DFT results

[ωB97X-D3(BJ)] gaseous Cr(CO)5(SMe2)⁺, doublet, cation of: pentacarbonyl(dimethyl sulfide)chromium: zero-point energy = 3.274 eV
[ωB97X-D3(BJ)] gaseous Te(tBu)Cl⁻, doublet, anion of: (tert-butyl)chlorotellurium: zero-point energy = 3.329 eV
[ωB97X-D3(BJ)] gaseous Ru(vtms)(CO)4⁻, doublet, anion of: tetracarbonyl(vinyltrimethylsilane)ruthenium: zero-point energy = 5.106 eV
[ωB97X-D3(BJ)] gaseous Cr(CO)4(CNMe)⁺, quartet, cation of: tetracarbonyl(methyl isocyanide)chromium (remark: a ground state's spin is unsure): zero-point energy = 2.163 eV
[ωB97X-D3(BJ)] gaseous YEt2(OH)⁺, doublet, rearranged, cation of: diethyl(hydroxo)yttrium: zero-point energy = 3.747 eV
[ωB97X-D3(BJ)] gaseous Zr(NMe2)3(OSiH3)⁺, doublet, cation of: tris(dimethylamido)(siloxo)zirconium: zero-point energy = 7.479 eV
[ωB97X-D3(BJ)] gaseous NiMe2(cod)⁻, doublet, anion of: (1,5-cyclooctadiene)dimethylnickel: zero-point energy = 6.831 eV
[ωB97X-D3(BJ)] gaseous Pd(OH)(Me-amd), name: (N,N'-dimethylacetamidinato)(hydroxo)palladium: zero-point energy = 3.955 eV